formula	symmetry	theory	hyperbolic window width [eV]	avg. Im ε_inter for λ from 800 to 2500 nm
AlGa2Pd4Sc	R-3m	r2SCAN	0.00	22
ZnCu8La3	P3m1	r2SCAN	0.00	52
Sn4Pd4Ca3	Immm	r2SCAN	0.00	32
Bi4Y5Te	Immm	r2SCAN+rVV10	0.00	4.0
AgSbTe	C2/m	r2SCAN+rVV10	0.00	37
Sn3Pd4Si	Pm	r2SCAN	0.00	29
ZnNiY	Pmma	r2SCAN	0.00	45
Sn3InIr4Ca2	P-4m2	r2SCAN	0.00	39
PtPdRh6	P4/mmm	r2SCAN	0.00	69
Al7Ni4La3	C2/m	r2SCAN	0.00	50
Zn6Rh	Cmmm	r2SCAN	0.00	35
Al2Au4AgMg	R-3m	r2SCAN	0.00	27